Calculated properties

Compound; Case; Method; Remark; Result
gaseous ScH(iPr)2; name: hydridodiisopropylscandium; B2GP-PLYP-D3(BJ)//ωB97X-D3(BJ); not checked against measurements; "first vertical ionization energy 7.60 eV; adiabatic IP 6.96 eV; EA (adiabatic, to the rearranged anion) 0.44 eV; vertical detachment energy of the rearranged anion 0.81 eV"
gaseous PH2(hmds); name: (bis(trimethylsilyl)amino)phosphine; PBE0-D3(BJ)//ωB97X-D3(BJ); not checked against measurements; "first vertical ionization energy 8.47 eV; adiabatic IP 7.33 eV"
gaseous InF3(OMe2); name: (dimethyl ether)trifluoroindium; CCSD(T)//ωB97X-D3(BJ); not checked against measurements; "first vertical ionization energy 12.27 eV; adiabatic ionization energy (cation is a weakly bound complex of fragments) 10.62 eV; VEA 0.17 eV; adiabatic electron affinity for forming the anion as weakly bound fragments 1.51 eV; anion VDE (anion is a weakly bound complex of fragments) 3.86 eV"
gaseous AlCl2(OPh); name: dichloro(phenoxo)aluminium; CCSD(T)//ωB97X-D3(BJ); not checked against measurements; "first vertical ionization energy 8.80 eV; adiabatic IP 8.42 eV; adiabatic electron affinity (AEA) 1.27 eV; VDE (anion) 2.74 eV"
gaseous Mo(CO)5(SMe2); name: pentacarbonyl(dimethyl sulfide)molybdenum; PBE0-D3(BJ)//ωB97X-D3(BJ); not checked against measurements; "first vertical ionization energy 7.73 eV; adiabatic IP 7.47 eV; VEA 0.32 eV; adiabatic electron affinity for forming the anion as weakly bound fragments 0.84 eV; anion VDE (anion is a weakly bound complex of fragments) 2.37 eV"
gaseous HfCp(NH2)2; name: diamido(cyclopentadienyl)hafnium; CCSD(T)//ωB97X-D3(BJ); not checked against measurements; "first vertical ionization energy 5.80 eV; adiabatic IP 5.56 eV"
gaseous Ta(NtBu)Br; name: bromo(tert-butylimido)tantalum; CCSD(T)//ωB97X-D3(BJ); "not checked against measurements; a ground state's spin is unsure"; "first vertical ionization energy 7.05 eV; adiabatic IP 6.86 eV; VEA 1.46 eV; adiabatic electron affinity (AEA) 1.85 eV"
gaseous V(NtBu)F3; name: (tert-butylimido)trifluorovanadium; r2SCAN-D4//ωB97X-D3(BJ); "not checked against measurements; the double hybrid and the other functionals disagree"; first vertical ionization energy 10.12 eV